Simulation summary

- barium tungsten oxide(110) (I4₁/amd, tetragonal), film thickness 8.5 Å: DFT-r2SCAN ionization potential 7.37 eV
- AlInS₃ (R32, rhombohedral): DFT-PBEsol ΔHf -0.83 eV atom⁻¹
- chalcopyrite CdGeAs2 (I-42d), (110) surface, 12.6 Å film: DFT-PBE (remark: doubtful: it includes the strain energy of another functional's geometry) surface energy 0.45 J m-2
- Cu₂Te₂Tl (I4/mmm, tetragonal), substitutional Li impurity at the Cu site, 1 of 10 replaced: DFT-PBE a-axis length 4.052 Å, lattice constant c 15.62 Å, mean distance between the dopant and its 8 nearest neighbours 2.804 Å, relative variation of the volume per atom 0.911 %
- Br₅Mg₄P(10-10) (P-62m, hexagonal), film thickness 20.4 Å: DFT-r2SCAN surface energy 0.13 J m-2
- alpha-trigermanium tetranitride: DFT-PBE calculated widest DOS gap near the Fermi level EF 1.982 eV, calculated E_LUMO − E_HOMO 1.982 eV
- AlAs₅Ga₂In₂ (R3m, rhombohedral): DFT-PBE average volume per atom 26.0 Å³/atom
- PbTe (Fm-3m), (110) surface, 13.5 Å film: RPBE ionization potential 4.35 eV; vs measured: PbTe (Fm-3m): ionisation energy = 5 eV (photoemission threshold)